DFT results

Compound  Space group  Case  Method  Remark  Result
gallium zinc oxide (amorphous, 2 Ga per 1 Zn)  -  O atom (bonded to 2 Ga and 1 Zn at 1.85 to 1.98 Å), defect-free, quenched sample 6  r²SCAN with semicore states  such values missed their lab check; a learned potential made the glass; the sign means little, as η is near 1  quadrupole coupling C_Q of ¹⁷O -5.27 MHz
indium gallium oxide (amorphous, 3 In per 1 Ga)  -  In atom (neighbours O at 2.09, 2.09, 2.16, 2.20, 2.33 and 2.43 Å; nearest metal Ga at 3.33 Å), defect-free, quenched sample 7  r²SCAN ΔSCF  not checked against measurements; a learned potential made the glass  core-level In 3d binding-energy shift (relative to its element's mean in the defect-free film) -0.11 eV
shorted FeCAP made of (001)-oriented Pca21 HfO₂ and Zr(0001) electrodes  -  8 cation planes thick, hcp Zr strained to fit the film, abrupt single-domain model, polarization counted from cubic fluorite  r²SCAN+rVV10  this method missed its lab check; the electrode is strained by up to 7.1%; an electrode reconstructed; includes any change in the interface's bonding  change in the electron barrier on polarization switching (pointing away from the electrode minus toward it) -0.23 eV; effective screening length -0.018 Å
2H-WS2  P63/mmc  Cl on S's site, net spin 0 μB at charge +1 and 1 μB at charge 0  HISS + one-dimensional multiphonon theory with HSE06 coupling  the carrier changes its orbital on the way; such values missed their lab check badly, and real capture can be far faster  direct multiphonon capture cross-section at 300 K (hole capture at charge 0) 5.4e-19 cm²